We ran r2SCAN on Hg5Se2Te3 (I-4m2) (remark: without LO-TO splitting) and found that its highest optical phonon frequency at Γ is 152 cm-1.
When Sr4BiTe2Br (I4/mmm, #139) is calculated with r2SCAN, the V/N is 37.5 Å3/atom.
When Rh2PdZn3 (P4/mmm, #123) is calculated with MACE-MPA-0 (machine-learned potential), the formation energy per atom is -0.48 eV per atom.
We ran rMS-RPBEl on La2MgZnN (P4/mmm) and found that its computed electronic band gap is 0.00 eV.
When half-Heusler LiZnAs is calculated with SevenNet-l3i5 (machine-learned potential), the V/N is 17.8 Å3/atom.
When ReAlGe (P4/nmm, #129) is calculated with PBEsol, the minimum optical phonon frequency ω_min at the Γ point (imaginary modes negative) is 124.5 cm-1.
We ran HSE06+D3(BJ) on Sc3InO4Cl2Br2 (Fmm2, #42) and found that its formation energy per atom is -2.74 eV per atom.
When Li2CdSiTe4 (I-42m, #121) is calculated with PBEsol, the minimum optical phonon frequency ω_min at the Γ point (imaginary modes negative) is 37.78 cm-1.
We ran PBEsol on Ti3AlC (Pm-3m) and found that its V/N is 14.2 Å3/atom.
We ran r2SCAN+SOC on CaMgPd2Zn (I-4m2, #119) and found that its V/N is 19.5 Å3/atom.
We ran LDA on BaCaF2 (R-3m, #166) (uniaxial strain ε = +1.6% along [11-20]) and found that its E_strained − E_unstrained is 0.767 meV/atom and its axial stress under uniaxial loading (tensile positive) is 0.715 GPa.
We ran PET-MAD-S 1.6 (machine-learned potential) on PbZn4Se3Te2 (R3m, #160) and found that its minimum optical phonon frequency ω_min at the Γ point (imaginary modes negative) is -25.95 cm-1.
When Cu3Si2 (R-3m) (+1.12% shear strain between [0001] and [1-100]) is calculated with r2SCAN, the nearest-neighbor distance averaged over all atoms is 2.462 Å, the shortest Cu–X distance (X in the first shell) is 2.451 Å and the longest Cu–X distance (X = first-shell neighbor) is 2.681 Å.
We ran r2SCAN+rVV10 on YScNi4Ga2 (P-6m2, #187) and found that its average DOS within approximately ±0.2 eV of the Fermi level is 0.614 states/eV per atom.
When LiPd2Ni9 (P-3m1, #164) is calculated with PBEsol (remark: without LO-TO splitting), the highest optical phonon frequency at Γ is 466 cm-1.
When RhAu3 (Pm-3m, #221) is calculated with LDA+SOC, the average DOS within approximately ±0.4 eV of the Fermi level is 1.058 states/eV per atom.
We ran SevenNet-0+D3(BJ) (machine-learned potential) on CsNdO2 (R-3m, #166) (pressure: 2 GPa) and found that its minimum optical phonon frequency ω_min at the Γ point (imaginary modes negative) is 55.74 cm-1.
When Ba2ZrPbO6 (I4/m, #87) is calculated with vdW-DF-cx (remark: doubtful), the hole conductivity effective mass (directional harmonic mean) is 2.886 mₑ.
When Fr2AgSbBr2Cl4 (I4/mmm) is calculated with TM, the hole conductivity effective mass (directional harmonic mean) is 0.339 mₑ.
When GaPSe4 (P-42c, #112) is calculated with r2SCAN+D3(BJ), the V/N is 27.6 Å3/atom.
We ran SevenNet-0 (machine-learned potential) on HgCd4Se2Te3 (R3m) and found that its minimum optical phonon frequency ω_min at the Γ point (imaginary modes negative) is 18.11 cm-1.
We ran HSE06 on GeMo2SiSb2 (P-4m2, #115) and found that its V/N is 17.5 Å3/atom.
We ran MACE-MPA-0 (machine-learned potential) on Hg2Cd3 (C2/m) (remark: doubtful: it relaxed to a cell whose proportions differ from the given one's by over 8%) and found that its minimum optical phonon frequency ω_min at the Γ point (imaginary modes negative) is 39.79 cm-1.
We ran MACE-MPA-0 (machine-learned potential) on BaTiS3 (R-3c, #167) (remark: doubtful: the cell is unstable against strain in DFT) and found that its stiffness matrix element C11 is 62.45 GPa, its stiffness matrix element C12 is 93.47 GPa, its stiffness matrix element C13 is 47.59 GPa, its stiffness matrix element C33 is 99.41 GPa and its stiffness matrix element C44 is 18.45 GPa.